Simulation summary

Crystal  Space group  System  Theory  Remark  Result
gas-to-solid reaction forming one PtSi(s) from PtF6(g) and 5/6 Si3H8(g), with 3/2 SiF4(g) and 10/3 H2(g) as by-products  -  -  optB88-vdW//rev-vdW-DF2  this method missed its lab check, putting depositions too far uphill  electronic reaction energy -17.82 eV; reaction free energy with each gas at 1 bar (200 °C) -19.26 eV; reaction free energy with each gas at 1 bar (300 °C) -19.53 eV; reaction free energy with each gas at 1 bar (400 °C) -19.81 eV
free-standing rutile (P42/mnm) GeO2(100) slab with 5 cation layers  -  unpassivated  r2SCAN on r2SCAN+rVV10 geometries  not checked against measurements  surface energy (mean of both faces) 1.19 J/m2; energy relative to the bulk rutile (P42/mnm) phase 377.3 meV per cation; magnitude of the difference between its faces' vacuum levels 0.00 eV
loss of one H atom from adsorbed CH3NH to the surface, forming CH2NH* and H*, on Al-terminated CuAl2(001) (θ phase)  -  -  rev-vdW-DF2  this method missed its lab check; the barrier may be too low, as DFT didn't follow the whole path  activation barrier from the adsorbed reactant 1.41 eV
amorphous In-Ga-Zn oxide (In:Ga:Zn = 2:1:1)  -  Zn atom (bonded to 4 O at 1.92 to 2.06 Å), defect-free, quenched sample 6  r2SCAN with semicore states  such values missed their lab check; a learned potential made the glass  quadrupole coupling C_Q of ⁶⁷Zn 13.9 MHz
α-quartz SiO2  P3221  Os on Si's site, net spin 3 μB at charge -1 and 2 μB at charge -2, in a metastable form at charge -2  HSE06  such energies were too low in their lab check  vertical photoionization energy (electron release from charge -2) 1.69 eV; vertical emission energy if radiative (hole capture at charge -2) 6.13 eV
amorphous silicon oxycarbide with 9% C and no H (modelled as Si42C10O64)  -  one H2 molecule, at one cell's lowest site, centred 3.05 Å from the nearest atom of the undisturbed glass, closest contact H to O 2.75 Å  PBE0-D3(BJ) on r2SCAN+rVV10 geometries  not checked against measurements; the glass is a bond-switching model  solution energy (from the free gas, negative if bound) -0.14 eV
vacuum-separated ZrO2 (001) slab containing 6 cation layers and constructed from the monoclinic structure (space group P21/c)  -  under -3% biaxial strain, clean surfaces  HSE06 on r2SCAN+rVV10 geometries  not checked against measurements; the k-mesh can miss a band edge  electron affinity (from the bulk band edge, mean of both faces) 3.11 eV
indium gallium zinc oxide  No. 160  Co replacing Zn (Co_Zn)  HSE06  this method missed its lab check on levels  zero phonon line (hole capture at charge 0) 1.62 eV; relaxation energy (hole capture at charge 0) 1.00 eV; mean phonon energy (hole capture at charge 0) 64 meV; lower bound on the Huang Rhys factor (hole capture at charge 0) 15.5; classical barrier to nonradiative capture (hole capture at charge 0) 0.09 eV
reaction Zn(N(CH3)2)(C2H5)* → Zn(C2H5)* + N(CH3)2* on Mo(110)  -  -  RPBE//rev-vdW-DF2  only an estimate, as no saddle converged  activation barrier from the adsorbed reactant 0.21 eV; energy of the transition state relative to the gas-phase reactant -1.16 eV
gas-phase dissociative electron attachment e⁻ + RuCpH(CO) → RuCp(CO) + H⁻  -  -  B2GP-PLYP-D3(BJ)//ωB97X-D3(BJ)  not checked against measurements  thermochemical threshold energy at 0 K 2.51 eV
the reaction MeCpH* → (MeCp)* + H* on Pt(111)  -  MeCpH: 1-methylcyclopentadiene  optB88-vdW//rev-vdW-DF2  not checked against measurements  reaction energy (each species adsorbed separately) -0.04 eV
ScAl  No. 221  Cl bound to the Al vacancy, vacancy creation plus Cl insertion beside 1 Al and 4 Sc, HCl dissociating to supply Cl and give off H2, removed Al at the pure element's chemical potential  PBEsol on rescaled r2SCAN geometries  not checked against measurements  solution energy (without zero-point energy) 1.12 eV; solution energy (with zero-point energy from r2SCAN) 1.12 eV
Si-terminated fluorite CoSi2(111)/Cl/Si-terminated fluorite CoSi2(111) junction with 3.3 Cl atoms/nm²  -  bottom-up layer sequence, 0° between close-packed rows, leads aligned with one another  r2SCAN + Landauer transport  this method missed its lab check on sharp joins of pure metals; an idealized interface; a lower structure may exist  specific resistance 1.22 fΩ m²; mean electron reflection probability 50.3 %; Landauer conductance per area 0.4111 ×10¹⁵ S/m²
non-crystalline Si3N4 with 4.3 surface NH2 and 4.3 surface NH per square nanometer  -  reaction N-H* + MoO2Cl2 → N-MoO2Cl* + HCl at a full inhibitor layer of hexafluoroacetylacetone (enol) (bound by Hhfac + NH2* → C5HO2F6* + NH3; 1.7 per nm²), 1.16 nm² supercell  rev-vdW-DF2//r2SCAN+rVV10  not checked against measurements; its edge-sharing tetrahedra may be unusually reactive; one patch of a glass that a learned potential made; the slab has a lower form  transition-state energy (relative to the separated reactants) 0.75 eV; activation barrier (from the adsorbed state) 1.09 eV; reaction energy (from the separated reactants to the adsorbed products) 0.43 eV; reaction energy (from the separated reactants to the separated products) 0.58 eV
reaction Ti(N(CH3)2)4(g) + 3 Al(CH3)3(g) → Al3Ti(s) + 4 CH3NCH2(g) + 5/2 C2H6(g) + 4 CH4(g)  -  -  r2SCAN+rVV10//rev-vdW-DF2  this method missed its lab check, putting depositions too far uphill  electronic reaction energy 0.99 eV; reaction free energy with each gas at 1 bar (200 °C) -2.40 eV; reaction free energy with each gas at 1 bar (300 °C) -3.08 eV; reaction free energy with each gas at 1 bar (400 °C) -3.73 eV
La2Si2O7 (amorphous)  -  reaction La-O + H2O → La-OH + H-O of one molecule with one La-O bond, for cleavage of one typical La–O bond of length 2.64 Å, La center bound to 8 O, departing O bound to 1 Si and 3 La, angles at O of 94°, 98° and 113° to the bond  PBE0-D3(BJ) on r2SCAN+rVV10 geometries  a learned potential made the glass; the attacked bond doesn't fully break  calculated gap of the cell at Γ (in the product) 6.90 eV
reaction Co(CO)* → Co* + CO* on Co/Si-terminated CoSi(100) precovered with 9.4 SiCl per nm²  -  surface cell area 1.17 nm²  harmonic transition-state theory on r2SCAN+rVV10//rev-vdW-DF2  the same calculation in rev-vdW-DF2 missed its lab check on clean surfaces' barriers; the layer rearranges into a higher form than its reference, and a lower one may exist; the barrier may be too high, as the path starts above the reactants' lowest state; the energy of spin polarization is rev-vdW-DF2's; the slab's lower magnetic state isn't used  log10 of the forward rate constant in s⁻¹ (200 °C) -0.9; log10 of the forward rate constant in s⁻¹ (300 °C) 1.9; log10 of the forward rate constant in s⁻¹ (400 °C) 3.9; log10 of the backward rate constant in s⁻¹ (300 °C, per site at unit coverages) 2.6
SiCl3N(CH3)2 on Si-terminated TiSi(210) (b < c < a setting)  -  -  optB88-vdW//rev-vdW-DF2  the same calculation in rev-vdW-DF2 missed its lab check  adsorption energy (negative if bound) -1.00 eV; formation energy (against CH4(g), NH3(g), SiH4(g), HCl(g) and H2(g)) -2.22 eV
two-atom system of uncharged Cl and Sr in free space  -  lowest electronic state obtained, classical binary collision, repulsive part of the potential only, energy in the centre-of-mass frame  scalar-relativistic ωB97M-V  not checked against measurements  momentum-transfer cross section (at 100 eV) 4.28 Å²; momentum-transfer cross section (at 300 eV) 2.48 Å²; momentum-transfer cross section (at 1000 eV) 1.18 Å²; momentum-transfer cross section (at 3000 eV) 0.561 Å²
gas-phase dissociative ionization e⁻ + Ru(allyl)2(cod) → Ru(allyl)2⁺ + cod + 2 e⁻  -  cod: 1,5-cyclooctadiene  r2SCAN-D4//ωB97X-D3(BJ)  not checked against measurements  thermochemical threshold energy at 0 K 8.93 eV
reaction Ni(iPr-dad)* → Ni* + iPr-dad* on Ni/Si-terminated NiSi(111)  -  iPr-dad: 1,4-diisopropyl-1,4-diazabutadiene  rev-vdW-DF2  this method missed its lab check; the barrier may be too low, as DFT didn't follow the whole path; the barrier may be far too high, as the path may not begin at the reactant's lowest pose  activation barrier from the adsorbed reactant 1.07 eV
diamond cubic silicon  -  Sb–vacancy defect pair (Sb_Si–Va_Si), spin magnetic moments of 0 and 1 μB in charge states +1 and 0, respectively  DD-r2SCAN  the spin is unsure; such values missed their lab check  emission width at 0 K (electron capture at charge +1) 0.11 eV
gas-phase ion-pair formation e⁻ + AsCl2(SMe) → AsCl(SMe)⁺ + Cl⁻ + e⁻  -  -  ωB97M-V//ωB97X-D3(BJ)  not checked against measurements  thermochemical threshold energy at 0 K 7.21 eV
the gas-phase ion-pair formation e⁻ + nPrSH → CH2CH2SH⁺ (rearranged) + CH3⁻ + e⁻  -  parent molecule: 1-propanethiol  ωB97M-V//ωB97X-D3(BJ)  not checked against measurements  thermochemical threshold energy at 0 K 10.35 eV
gaseous MnH(CO)2  -  name: dicarbonylhydridomanganese  ωB97M-V//ωB97X-D3(BJ)  not checked against measurements; a ground state's spin is unsure  vertical ionization energy 7.19 eV; adiabatic ionization energy 6.63 eV
(11-20)-cut slab of B4 (wurtzite, P63mc) GaN with 10 cationic layers and vacuum on both sides  -  H2O adsorbed on both faces, 3 per 29 Å² on each  r2SCAN+rVV10  not checked against measurements; some molecules are loosely bound and turn easily; sensitive to the arrangement of H  mean bond length of NH bound to 3 cations (at the face with the higher vacuum level) 1.95 Å; mean Bader charge of NH bound to 3 cations (at the face with the higher vacuum level) -1.05 e; mean Bader charge of NH3 bound to no cations (at the face with the higher vacuum level) 0.05 e; mean bond length of O bound to 3 cations (at the face with the higher vacuum level) 1.89 Å; mean Bader charge of O bound to 3 cations (at the face with the higher vacuum level) -1.31 e; mean bond length of OH bound to 1 cation (at the face with the higher vacuum level) 1.81 Å
oxygen vacancy (V_O) close to the interface between amorphous HfO2 and amorphous SiO2  -  2.7 Å into the amorphous HfO2 from interface 1, total charge +2, reaction: H in the O vacancy + H on a nearby anion → the vacancy + H2  r2SCAN + transition-state theory with a kT/h prefactor  one path at one site in one model; not checked against measurements  log10 of the zero-point-corrected forward rate per second (at 125 °C) 0.3; log10 of the zero-point-corrected forward rate per second (at 400 °C) 5.7; log10 of the zero-point-corrected reverse rate per second (at 125 °C) 11.0; log10 of the zero-point-corrected reverse rate per second (at 400 °C) 12.0
alpha-gallium(III) oxide  -  Ti interstitial (Ti_i)  HSE06  a lower state may be missing; the guest may have taken a host atom's site; less sure for a partly filled d or f shell; a charge may not be stable; the host's gap may be too narrow; this method missed its lab check  transition level above valence band (+4/+3) 3.48 eV; transition level below conduction band (+4/+3) 1.15 eV
w-Ga0.917B0.083N with a 180° domain wall on (10-10)  -  zigzag IDB* wall, 1 random configuration, cell size 216 sites  LDA on r2SCAN+rVV10 geometries  not checked against measurements  wall energy 352 mJ/m²; mean barrier for the wall to move one step, held flat 562 mJ/m²
aqueous hydrolysis of Si(OCH2CH3)3-OCH2CH3 at the Si–O linkage  -  associative reaction in pure water with 3 more waters included explicitly  ωB97M-V/SMD//B3LYP-D4  this method missed its lab check  gas-phase electronic part of the Gibbs energy barrier at 25 °C 39.2 kJ/mol; continuum solvation part of the Gibbs energy barrier at 25 °C -6.9 kJ/mol; zero-point part of the Gibbs energy barrier at 25 °C 12.7 kJ/mol; thermal enthalpy part of the Gibbs energy barrier at 25 °C -6.5 kJ/mol; entropic (-TΔS) part of the Gibbs energy barrier at 25 °C 62.7 kJ/mol
gas-phase reaction SbH2(OEt) → SbH3 + MeCHO  -  -  ωB97M-V//PBE0-D3(BJ)  not checked against measurements  activation enthalpy at 298 K (one step) 225.4 kJ/mol; Gibbs energy of activation at 298 K and 1 bar (one step) 226 kJ/mol; Gibbs energy of activation at 500 K and 1 bar (one step) 225 kJ/mol; Gibbs energy of activation at 700 K and 1 bar (one step) 225 kJ/mol
F at the Σ11 (113)[1-10] symmetric tilt grain boundary in fcc Cu  -  substituting for Cu, 4.72 solute atoms per nm²  r2SCAN + Landauer transport  this method missed its lab check on pure metals' clean boundaries; may not be converged  specific resistance added to the clean boundary's 0.492 fΩ m²; specific resistance 0.557 fΩ m²; mean electron reflection probability 38.7 %; Landauer conductance per area 0.6950 ×10¹⁵ S/m²